First-principles data

Within PBEsol on rescaled r²SCAN geometries, a free-standing 0.71 nm thick (111) film of scandium trialuminide (Al3Sc) (space group Pm-3m, no. 221) (3-atomic-layer slab, ordered Cl adsorption on the top side at a coverage of 3.5 × 10¹⁴ atoms/cm²) (remark: not checked against measurements) is found to have a chlorine adsorption energy ΔE_ads per adatom (referenced to ½ Cl2, negative if favorable, without zero-point correction) of -2.53 eV.